PBEsol ΔSCF on r2SCAN geometries predicts that a Ta atom (bonded to 1 O at 1.77 Å and 5 N at 2.12 to 2.38 Å; bonded to the added O; in the electrode's outer plane) at interstitial O (2.0 Å into the amorphous Al2O3 from the electrode's outer plane) in a stack of amorphous Al2O3 capacitor with TaN(001) electrodes and 4.8 excess O atoms per nm² (remark: atoms' shifts narrowly missed their lab check; one small model of the interface; the stack has a lower, rebuilt form; includes a wider rearrangement of the stack; atoms move off their sites) has a Ta 4f core-level shift relative to the free TaF5 molecule (solid BE from EF, molecular BE from E_vac) of -10.63 eV, a Ta 4f binding energy shift with respect to the average peak position within the electrode without the defect of 0.65 eV, an initial-state contribution to the Ta 4f core-level shift relative to the mean line position inside the electrode without the defect of 0.33 eV and a Ta 4f final-state shift vs. the mean peak position in the electrode interior in the absence of the defect of 0.32 eV.